Calculated properties

Calculations on interstitial Ta in Al2SbAs (space group P-4m2) (an ordered alloy) with r2SCAN+rVV10 (remark: the spin is unsure; a lower state may be missing) yield a unpaired electrons (charge +2) of 3, a unpaired electrons (charge +1) of 2, a unpaired electrons (charge 0) of 1, a local moment on the Ta atom (charge +2, in its PAW sphere) of 1.51 μB, a local moment on the Ta atom (charge +1, in its PAW sphere) of 0.97 μB and a local moment on the Ta atom (charge 0, in its PAW sphere) of 0.56 μB.
With DFT-r2SCAN, we obtain for Li on Al's site in GaAl3P4 (space group P-43m) (an ordered alloy) (remark: the spin is unsure) a unpaired electrons (charge +4) of 0.0, a unpaired electrons (charge 0) of 2, a unpaired electrons (charge -1) of 1 and a unpaired electrons (charge -2) of 0.0.
With DFT-r2SCAN, we obtain for the Mn interstitial in Al7 In1 N8 (space group Cm) (alloy with an ordered atomic arrangement) (remark: a lower state may be missing) a unpaired electrons (charge +4) of 3, a unpaired electrons (charge +2) of 5, a unpaired electrons (charge 0) of 3, a local moment on the Mn atom (charge +4, in its PAW sphere) of 2.69 μB, a local moment on the Mn atom (charge +2, in its PAW sphere) of 4.18 μB and a local moment on the Mn atom (charge 0, in its PAW sphere) of 2.82 μB.
With DFT-r2SCAN, we obtain for Zn on Al's site in Al8SbAs7 (space group F-43m) (an ordered alloy, on the 16e site with 3 As + 1 Sb neighbours at a mean 2.49 Å) a unpaired electrons (charge 0) of 1 and a unpaired electrons (charge -1) of 0.0.
With DFT-r2SCAN, we obtain for La at the Hf position in Hf1 O4 Zr1 (space group Cmmm) a unpaired electrons (charge +1) of 0.0.
Calculations on interstitial Pt in FeSi-type RuSi (space group P213) with DFT-r2SCAN (remark: the spin is unsure; a lower state may be missing) yield a unpaired electrons (charge +1) of 1, a unpaired electrons (charge -1) of 1, a unpaired electrons (charge -2) of 0.0, a local moment on the Pt atom (charge +1, in its PAW sphere) of 0.03 μB and a local moment on the Pt atom (charge -1, in its PAW sphere) of 0.00 μB.